{"compound": "BaPbNb2O6", "space_group": "Fm-3m", "method": "DFT-PBEsol", "lowest zone-centre optic mode frequency (negative when imaginary) [cm^-1]": 27.54}
{"compound": "rhombohedral GaBN2", "space_group": "R3m", "system": "under an applied pressure of 10 GPa", "method": "DFT-PBEsol", "lowest zone-centre optic mode frequency (negative when imaginary) [cm^-1]": 258.9}
{"compound": "SnPbSe2", "space_group": "R-3m", "system": "-3.6% biaxial strain in the (10-10) plane", "method": "DFT-PBE", "lowest zone-centre optic mode frequency (negative when imaginary) [cm^-1]": -32.44}
{"compound": "beta-platinum dioxide", "space_group": "Pnnm", "system": "biaxial ε_∥ = +1.2%, (001) plane", "method": "DFT-PBE", "lowest zone-centre optic mode frequency (negative when imaginary) [cm^-1]": 166.9}
{"compound": "chalcopyrite copper gallium sulfide", "system": "starting from the I-42d structure", "method": "DFT-PBE", "lowest zone-centre optic mode frequency (negative when imaginary) [cm^-1]": 76.57}
{"compound": "monoclinic Al3PAsSb", "space_group": "Cm", "system": "cell parameters taken from Ga3PAsSb", "method": "PET-OMat-S (machine-learned potential)", "lowest zone-centre optic mode frequency (negative when imaginary) [cm^-1]": 77.96}
{"compound": "orthorhombic Al3PAs2", "space_group": "Cmc21", "system": "[010] axis strained uniaxially by -1.5%", "method": "DFT-PBEsol", "lowest zone-centre optic mode frequency (negative when imaginary) [cm^-1]": 72.91, "⟨ε_∞⟩": 9.148, "mean long-wavelength refractive index": 3.025}
{"compound": "rhombohedral TlScSSe", "space_group": "R3m", "method": "SevenNet-l3i5 (machine-learned potential)", "lowest zone-centre optic mode frequency (negative when imaginary) [cm^-1]": 40.56}